Relaxed structures from a DFT study of MoCl5 adsorbed on fluorinated rutile TiO2(110), with 5.2 terminal F and 5.2 bridging F per nm²

They can include metastable forms and reference structures, such as a clean host or a free molecule. Learned potentials proposed many of the starting structures, and made any amorphous part.

A slab (Cl5F12H12MoO72Ti36, net moment 1 μB), relaxed in r2SCAN+rVV10 with the first 54 atoms held:
138
Lattice="10.9719 0 0 3.3121 10.4601 0 0 0 32" pbc="T T F"
H 0.694 0.504 5
H 3.074 2.247 5
H 5.455 3.991 5
H 7.835 5.734 5
H 10.216 7.477 5
H 12.597 9.221 5
H 6.2 1.511 5.433
O 2.484 1.582 5.391
O 4.865 3.325 5.391
H 8.581 3.255 5.433
H 10.962 4.998 5.433
O 7.245 5.068 5.391
H 2.371 6.741 5.433
O 9.626 6.812 5.391
H 4.751 8.485 5.433
O 12.007 8.555 5.391
H 7.132 10.228 5.433
O 3.415 10.299 5.391
O 6.676 0.872 6.001
O 9.057 2.615 6.001
O 11.438 4.358 6.001
O 2.846 6.102 6.001
O 5.227 7.845 6.001
O 7.608 9.588 6.001
Ti 0 0 7.27
Ti 5.486 0 7.27
O 9.032 0.152 7.27
O 4.321 1.591 7.27
Ti 2.381 1.743 7.27
Ti 7.867 1.743 7.27
O 11.413 1.895 7.27
O 6.701 3.335 7.27
Ti 4.761 3.487 7.27
Ti 10.247 3.487 7.27
O 2.821 3.639 7.27
O 9.082 5.078 7.27
Ti 1.656 5.23 7.27
Ti 7.142 5.23 7.27
O 5.202 5.382 7.27
O 11.463 6.821 7.27
Ti 4.037 6.973 7.27
Ti 9.523 6.973 7.27
O 7.583 7.125 7.27
O 2.871 8.565 7.27
Ti 6.417 8.717 7.27
Ti 11.903 8.717 7.27
O 9.963 8.869 7.27
O 5.252 10.308 7.27
O 6.676 0.872 8.538
O 9.057 2.615 8.538
O 11.438 4.358 8.538
O 2.846 6.102 8.538
O 5.227 7.845 8.538
O 7.608 9.588 8.538
O 2.4 1.731 9.29
O 4.783 3.477 9.287
O 7.164 5.22 9.29
O 9.549 6.967 9.289
O 11.924 8.705 9.296
O 3.33 10.447 9.288
O 8.622 0.721 10.529
Ti 6.697 0.857 10.49
O 4.764 1.002 10.545
O 11.004 2.468 10.534
Ti 9.069 2.609 10.487
O 7.142 2.744 10.545
O 2.412 4.213 10.532
Ti 11.457 4.345 10.487
O 9.523 4.488 10.547
O 4.791 5.955 10.532
Ti 2.857 6.099 10.489
O 11.904 6.235 10.545
O 7.173 7.697 10.534
Ti 5.245 7.832 10.486
Ti 10.717 7.825 10.526
O 3.309 7.976 10.544
O 9.557 9.44 10.53
Ti 7.622 9.583 10.486
Ti 13.148 9.606 10.54
O 5.694 9.719 10.548
Ti 1.241 0.886 10.588
Ti 3.607 2.619 10.576
Ti 5.974 4.353 10.56
Ti 8.34 6.085 10.604
O 2.4 1.742 11.823
O 4.776 3.483 11.822
O 7.153 5.225 11.822
O 9.54 6.97 11.82
O 3.324 10.454 11.82
O 11.915 8.717 11.854
O 6.699 0.855 12.526
O 9.071 2.591 12.518
O 11.46 4.357 12.519
O 2.861 6.096 12.527
O 5.234 7.832 12.519
O 7.639 9.577 12.518
Ti 5.454 0.061 13.717
Ti 7.834 1.802 13.72
Ti 10.219 3.538 13.697
Ti 12.603 5.276 13.72
Ti 4.013 7.019 13.717
Ti 6.39 8.77 13.695
O 9.031 0.16 13.823
O 4.358 1.557 13.777
O 11.417 1.918 13.785
O 6.736 3.3 13.777
O 2.818 3.657 13.808
O 9.11 5.032 13.755
O 5.199 5.401 13.808
O 11.5 6.79 13.793
O 7.576 7.138 13.788
O 2.905 8.532 13.797
Ti 11.884 8.755 13.768
O 9.969 8.881 13.827
O 5.299 10.277 13.756
Ti 10.949 0.039 13.883
Ti 2.354 1.782 13.914
Ti 4.74 3.531 13.904
Ti 7.128 5.277 13.915
Ti 9.507 7.015 13.883
F 6.688 0.871 15.027
F 9.078 2.613 15.017
F 11.443 4.348 15.018
F 2.863 6.092 15.028
F 5.25 7.845 15.018
F 7.615 9.58 15.017
F 0.116 0.009 15.632
F 9.506 6.861 15.631
F 2.427 1.699 15.665
F 4.804 3.443 15.657
F 7.182 5.186 15.666
F 11.944 8.676 15.689
Cl 9.73 9.113 17.522
Cl 3.158 8.27 17.564
Cl 9.012 0.494 17.736
Cl 11.524 6.44 17.786
Mo 11.929 8.697 17.893
Cl 11.919 8.725 20.116

A slab (Cl5F12H12MoO72Ti36, net moment 1 μB), relaxed in r2SCAN+rVV10 with the first 54 atoms held:
138
Lattice="10.9719 0 0 3.3121 10.4601 0 0 0 32" pbc="T T F"
H 0.694 0.504 5
H 3.074 2.247 5
H 5.455 3.991 5
H 7.835 5.734 5
H 10.216 7.477 5
H 12.597 9.221 5
H 6.2 1.511 5.433
O 2.484 1.582 5.391
O 4.865 3.325 5.391
H 8.581 3.255 5.433
H 10.962 4.998 5.433
O 7.245 5.068 5.391
H 2.371 6.741 5.433
O 9.626 6.812 5.391
H 4.751 8.485 5.433
O 12.007 8.555 5.391
H 7.132 10.228 5.433
O 3.415 10.299 5.391
O 6.676 0.872 6.001
O 9.057 2.615 6.001
O 11.438 4.358 6.001
O 2.846 6.102 6.001
O 5.227 7.845 6.001
O 7.608 9.588 6.001
Ti 0 0 7.27
Ti 5.486 0 7.27
O 9.032 0.152 7.27
O 4.321 1.591 7.27
Ti 2.381 1.743 7.27
Ti 7.867 1.743 7.27
O 11.413 1.895 7.27
O 6.701 3.335 7.27
Ti 4.761 3.487 7.27
Ti 10.247 3.487 7.27
O 2.821 3.639 7.27
O 9.082 5.078 7.27
Ti 1.656 5.23 7.27
Ti 7.142 5.23 7.27
O 5.202 5.382 7.27
O 11.463 6.821 7.27
Ti 4.037 6.973 7.27
Ti 9.523 6.973 7.27
O 7.583 7.125 7.27
O 2.871 8.565 7.27
Ti 6.417 8.717 7.27
Ti 11.903 8.717 7.27
O 9.963 8.869 7.27
O 5.252 10.308 7.27
O 6.676 0.872 8.538
O 9.057 2.615 8.538
O 11.438 4.358 8.538
O 2.846 6.102 8.538
O 5.227 7.845 8.538
O 7.608 9.588 8.538
O 2.405 1.735 9.282
O 4.785 3.478 9.282
O 7.166 5.221 9.281
O 9.547 6.964 9.281
O 11.928 8.708 9.281
O 3.336 10.451 9.282
O 8.618 0.721 10.531
Ti 6.678 0.854 10.495
O 4.759 0.997 10.546
O 11 2.465 10.53
Ti 9.06 2.597 10.496
O 7.14 2.74 10.545
O 2.409 4.21 10.53
Ti 11.44 4.34 10.494
O 9.521 4.484 10.543
O 4.791 5.954 10.531
Ti 2.849 6.084 10.495
O 11.903 6.228 10.543
O 7.171 7.697 10.531
Ti 5.23 7.827 10.495
O 3.313 7.972 10.545
O 9.55 9.438 10.531
Ti 7.611 9.571 10.497
O 5.693 9.715 10.546
Ti 1.16 0.827 10.571
Ti 3.541 2.571 10.571
Ti 5.922 4.314 10.572
Ti 8.303 6.057 10.571
Ti 10.683 7.8 10.572
Ti 13.063 9.543 10.572
O 2.398 1.733 11.823
O 4.778 3.477 11.822
O 7.158 5.222 11.821
O 9.537 6.966 11.821
O 11.918 8.708 11.821
O 3.329 10.451 11.822
O 6.69 0.847 12.525
O 9.073 2.594 12.518
O 11.458 4.34 12.516
O 2.87 6.087 12.518
O 5.255 7.832 12.525
O 7.628 9.57 12.534
Ti 7.935 1.659 13.712
Ti 10.314 3.404 13.705
Ti 1.724 5.148 13.705
Ti 4.105 6.89 13.712
Ti 6.483 8.631 13.719
Ti 8.868 10.379 13.719
O 9.025 0.159 13.772
O 4.357 1.549 13.82
O 11.407 1.906 13.76
O 6.736 3.288 13.793
O 2.824 3.655 13.76
O 9.12 5.032 13.783
O 5.208 5.399 13.772
O 11.506 6.779 13.784
O 7.587 7.136 13.798
O 2.916 8.526 13.794
O 9.963 8.876 13.799
O 5.292 10.269 13.821
Ti 2.435 1.678 13.894
Ti 4.819 3.417 13.895
Ti 7.203 5.155 13.897
Ti 9.584 6.898 13.897
Ti 11.965 8.642 13.898
Ti 3.37 10.39 13.895
F 6.7 0.856 15.025
F 9.078 2.596 15.017
F 11.459 4.339 15.013
F 2.868 6.083 15.017
F 5.245 7.823 15.025
F 7.63 9.568 15.044
F 10.928 0.044 15.647
F 2.331 1.826 15.641
F 4.746 3.547 15.647
F 7.15 5.207 15.654
F 9.559 6.934 15.652
F 11.935 8.711 15.654
Cl 5.472 9.912 17.739
Cl 4.641 1.286 17.779
Cl 7.28 7.427 17.842
Cl 9.762 9.26 17.794
Mo 7.61 9.596 18.44
Cl 7.588 9.632 20.625
